Simulation summary

SevenNet-l3i5 (machine-learned potential) run on HfZr₂ (P6/mmm), under biaxial strain of -0.5% in the (0001) plane finished: strain energy = 0.764 meV per atom, average in-plane stress (tensile positive) = -1.089 GPa
SevenNet-l3i5 (machine-learned potential) run on KSr2O6I (R-3), +1.5% biaxial strain in the (11-20) plane, other dimensions held finished: strain energy = 2.528 meV per atom, average in-plane stress (tensile positive) = 1.619 GPa
MEAM (force field) run on cubic Laves phase TiCo₂, applied [001]–[110] shear of +5.4% finished: strain energy = 11.00 meV per atom, tangential stress = 5.417 GPa
DFT-r2SCAN run on Rb₂LiAlF₆ (P3̄m1), under biaxial strain of -2% in the (112̄0) plane finished: strain energy = 2.952 meV per atom, average in-plane stress (tensile positive) = -1.685 GPa
DFT (LDA) run on RbMgAgTe₂ (I4̄m2), uniaxial [001] strain of -1% finished: strain energy = 0.357 meV per atom, uniaxial stress σ (positive in tension) = -0.369 GPa
SevenNet-l3i5 (machine-learned potential) run on GaAl₃As₃Sb (Cm), ε_biax = -1.5% in the (100) plane, all other strains zero finished: strain energy = 5.212 meV per atom, average in-plane stress (tensile positive) = -2.281 GPa
LAK run on Hf₂GeN (P6₃/mmc), under biaxial strain of +1.2% in the (0001) plane (remark: doubtful) finished: strain energy = 2.938 meV per atom
DFT-PBEsol run on Mg₂Cd₄S₃Se₃ (P3m1), under biaxial strain of -1% in the (0001) plane finished: strain energy = 1.388 meV per atom, average in-plane stress (tensile positive) = -0.866 GPa
r²SCAN+D3(BJ)-ATM run on Y₂SiMoO₈ (I4̄), ε_biax = +2.4% in the (001) plane, all other strains zero finished: strain energy = 16.41 meV per atom, average in-plane stress (tensile positive) = 8.916 GPa
r²SCAN+rVV10 run on chalcopyrite cadmium tin arsenide, under biaxial strain of -1.5% in the (100) plane finished: strain energy = 2.876 meV per atom, average in-plane stress (tensile positive) = -1.111 GPa
r²SCAN+D3(BJ) run on RaMgPH (P3m1), under biaxial strain of +0.5% in the (0001) plane finished: strain energy = 0.398 meV per atom, average in-plane stress (tensile positive) = 0.569 GPa
DFT-PBEsol run on Mg3BN3 (P4/mmm), -1.6% biaxial strain in the (001) plane finished: strain energy = 5.117 meV per atom, average in-plane stress (tensile positive) = -4.871 GPa
DFT-PBEsol run on Zn₄SeSPo₂ (I4̄), uniaxial [110] strain of +2% finished: strain energy = 1.929 meV per atom, uniaxial stress σ (positive in tension) = 1.206 GPa
DFT-PBEsol run on ScGaAlN₃ (P3m1), +1% uniaxial deformation along [11̄00], cell otherwise fixed finished: strain energy = 1.304 meV per atom, uniaxial stress σ (positive in tension) = 4.561 GPa
DFT-PBEsol run on ordered Ge₀.₆₂₅Si₀.₃₇₅ (Cm), under biaxial strain of -2% in the (010) plane finished: strain energy = 9.881 meV per atom, average in-plane stress (tensile positive) = -3.734 GPa
DFT-r2SCAN run on ordered GaP₀.₅As₀.₅ (P3m1), under biaxial strain of +1% in the (0001) plane finished: strain energy = 2.427 meV per atom, average in-plane stress (tensile positive) = 1.895 GPa
r²SCAN+D3(BJ) run on In₂Ga₂S₃Se (R3m), under biaxial strain of +1% in the (0001) plane finished: strain energy = 1.691 meV per atom, average in-plane stress (tensile positive) = 1.077 GPa
DFT-r2SCAN run on zinc-blende SiGe (F-43m), +3.6% uniaxial strain along [001], other dimensions held finished: strain energy = 12.49 meV per atom, uniaxial stress σ (positive in tension) = 5.139 GPa
DFT-r2SCAN run on InTaO₄ (indium tantalate) (Cmmm), applied [010]–[100] shear of +4.5% finished: strain energy = 2.357 meV per atom, tangential stress = 1.374 GPa
DFT-PBEsol run on Hg4ZnSe2Te3 (R3m), -3% biaxial strain in the (11-20) plane, other dimensions held finished: strain energy = 19.07 meV per atom, average in-plane stress (tensile positive) = -3.523 GPa
DFT-PBEsol run on Pb₂Ge₂STe₃ (R3m), under biaxial strain of +3.6% in the (0001) plane finished: strain energy = 16.62 meV per atom, average in-plane stress (tensile positive) = 2.559 GPa
DFT-PBEsol run on MgBe₅S₂Te₄ (P3m1), uniaxial [0001] strain of -1.5% finished: strain energy = 1.893 meV per atom, uniaxial stress σ (positive in tension) = -1.942 GPa
BEEF-vdW run on CuAu-ordered copper indium sulfide, under biaxial strain of -1% in the (001) plane finished: strain energy = 1.053 meV per atom, average in-plane stress (tensile positive) = -0.717 GPa
DFT (LDA) run on GaAlPAs (R3m), uniaxial [0001] strain of -2% finished: strain energy = 3.950 meV per atom, uniaxial stress σ (positive in tension) = -2.947 GPa
DFT-r2SCAN run on CaPbHf₂O₆ (Imm2), ε_biax = +3% in the (100) plane, all other strains zero (remark: doubtful: two programs disagree under PBEsol) finished: strain energy = 29.00 meV per atom
DFT-r2SCAN run on Sr₂HfO₄ (Pbam), under biaxial strain of +1.5% in the (001) plane finished: strain energy = 5.135 meV per atom, average in-plane stress (tensile positive) = 3.613 GPa
r²SCAN+D3(BJ) run on HfRuI₆ (P3̄1m), under biaxial strain of +1.5% in the (0001) plane finished: strain energy = 1.125 meV per atom, average in-plane stress (tensile positive) = 0.313 GPa
PET-OMAD-S (machine-learned potential) run on B1 calcium oxide, ε_biax = -3% in the (111) plane, all other strains zero finished: strain energy = 21.68 meV per atom, average in-plane stress (tensile positive) = -9.115 GPa
r²SCAN+rVV10 run on Ca₂LaNbO₆ (R3), under biaxial strain of +2% in the (0001) plane finished: strain energy = 8.786 meV per atom, average in-plane stress (tensile positive) = 4.885 GPa
PET-MAD-S 1.6 (machine-learned potential) run on WO₂ (tungsten dioxide) (Fm3̄m), under biaxial strain of +1% in the (001) plane finished: strain energy = 3.852 meV per atom, average in-plane stress (tensile positive) = 6.338 GPa
MACE-MPA-0 (machine-learned potential) run on Y2CoPtB (P4/mmm), +1.5% biaxial strain in the (110) plane finished: strain energy = 5.100 meV per atom, average in-plane stress (tensile positive) = 2.860 GPa
DFT (LDA) run on NbCo₂Zn (Fm3̄m), ε_biax = +2.4% in the (001) plane, all other strains zero (remark: doubtful) finished: strain energy = 18.52 meV per atom, average in-plane stress (tensile positive) = 9.886 GPa